First-principles data

AgAu3Al4S2Te6 [P1] / DFT-PBEsol / electron effective mass 0.30 m_e
rhombohedral cesium dibromoiodide (CsIBr2) [R-3m], (11-20) face, slab thickness = 6.4 Å / DFT-PBEsol / surface energy 0.06 J/m2
MnPt2Ni9, (0001) film, about 12 Å thick ({111} on the underlying cubic axes), with Pd for the outermost Ni / HISS / calculated band gap 0.00 eV
monoclinic Zr2TiGa2 [C2/m], Sc replacing Ti (Sc_Ti), substitution level 1/7 / DFT-PBEsol / density of states within about 0.4 eV of the Fermi level 0.922 states/eV per atom